Computed values

We ran PBEsol on the (0001) surface of hexagonal calcium antimonide (Ca₅Sb₃) (P6₃/mcm) and found that its E_surf is 0.54 J/m2.

We ran r2SCAN on the (101) surface of tetragonal Li-Au-Cd compound LiAu₂Cd (I4̄m2) and found that its E_surf is 0.85 J/m2.

We ran r2SCAN on the (151) surface of orthorhombic Mn-Pt compound MnPt₄ (Cmmm) and found that its E_surf is 1.75 J/m2.

We ran r²SCAN+rVV10 on the (112̄3) surface of rhombohedral barium bismuth oxide (Ba₃Bi₂O₈) (R3̄m) and found that its E_surf is 0.66 J/m2.